DFT results

triclinic Bi₂In₂S₃O₃ (P1, No. 1); DFT-r2SCAN; electron effective mass m* 0.47 m_e
tetragonal barium thioaluminate (I422, No. 97); DFT-PBEsol (remark: doubtful); electron effective mass m* 0.63 m_e
InBP2 (Pmc21); DFT-r2SCAN (remark: doubtful: the gap is so narrow that the bands may be inverted); electron effective mass m* 0.36 m_e
RbNa2AgSO (Pmn21); DFT-r2SCAN; electron effective mass m* 0.63 m_e
monoclinic CaSnI₄ (C2/m, No. 12); r2SCAN+rVV10; electron effective mass m* 0.41 m_e
triclinic LuIn₃O₄F₄ (P1, No. 1); WC; electron effective mass m* 0.29 m_e
trigonal BeZn₂S₂Se (P3m1, No. 156); DFT-PBEsol; electron effective mass m* 0.18 m_e
PNO2Br6 (C2/m); HSE06+D3(BJ) (remark: doubtful); electron effective mass m* 1.22 m_e
orthorhombic RbLiH₂I₄ (I222, No. 23); HISS; electron effective mass m* 0.36 m_e
trigonal Al₃In₃P₄As₂ (P3m1, No. 156); DFT-PBEsol (remark: doubtful: two programs disagree under PBEsol); electron effective mass m* 0.36 m_e
BeHgS2 (Pmc21); r2SCAN+SOC; electron effective mass m* 0.21 m_e
monoclinic MgTlInCl₄ (Cm, No. 8); DFT-PBEsol; electron effective mass m* 0.79 m_e
orthorhombic Cd₄SnSe₅ (Imm2, No. 44); DFT-r2SCAN; electron effective mass m* 0.58 m_e
tetragonal LiCa₂AsO (P4/mmm, No. 123); rMS-RPBEl; electron effective mass m* 0.25 m_e
orthorhombic GaAlBAs₃ (C222₁, No. 20); TASK; electron effective mass m* 0.31 m_e
CuAgSi2N2O2 (Pm); PBEsol+D3(BJ); electron effective mass m* 0.37 m_e
monoclinic Sr₆As₃P (Cm, No. 8); DFT-PBEsol; electron effective mass m* 0.43 m_e
HgZn4S5 (I-4m2); rev-vdW-DF2; electron effective mass m* 0.13 m_e
Zn2Cd3HgO6 (P1); DFT-HSE06; electron effective mass m* 0.14 m_e
rhombohedral PtNi₃O₆ (R3, No. 146); DFT-r2SCAN; electron effective mass m* 2.41 m_e
Hg2SbI2 (P-1); r2SCAN+D3(BJ) (remark: doubtful); electron effective mass m* 0.37 m_e
CuBi3O6 (P2/m); DFT (LDA) (remark: doubtful); electron effective mass m* 2.10 m_e
Mo3S4SeTe (Cm); rev-vdW-DF2; electron effective mass m* 0.64 m_e
tetragonal Cs₂MgPbS₄ (I4̄2m, No. 121); DFT-r2SCAN; electron effective mass m* 0.64 m_e